Calculated properties

Co1 O3 Pt1 (space group Cmmm) by WC (remark: doubtful: it includes the strain energy of another functional's geometry) => enthalpy of formation -0.74 eV atom⁻¹
Ba2 Pd1 Ru1 Zn1 (space group Imm2), using the Ca2RuPdZn cell parameters by SOGGA11 => DOS within ~0.2 eV of E_F 0.444 states/eV per atom